{"compound": "ScBi2S4Cl", "space_group": "C2/m, No. 12", "method": "optB86b-vdW", "calculated widest gap in the density of states around EF [eV]": 1.735, "calculated electronic gap between occupied and empty levels [eV]": 1.735}
{"compound": "chalcopyrite ZnSiP2", "space_group": "I-42d, No. 122", "measured": "band gap = 2.1 eV (chalcopyrite)", "method": "HSE06", "calculated widest gap in the density of states around EF [eV]": 1.985, "calculated electronic gap between occupied and empty levels [eV]": 1.985}
{"compound": "ordered In0.5Ga0.5S", "space_group": "P6_3mc, No. 186", "method": "r2SCAN+D3(BJ)", "calculated widest gap in the density of states around EF [eV]": 1.501, "calculated electronic gap between occupied and empty levels [eV]": 1.501}
{"compound": "WMo3S3Se5", "space_group": "Cm, No. 8", "system": "neutral antisite sulfur on the molybdenum sublattice (next to 2 S and 4 Se), 24-atom cell", "method": "HSE06+D3(BJ)", "calculated widest gap in the density of states around EF [eV]": 0.521, "calculated electronic gap between occupied and empty levels [eV]": 0.284}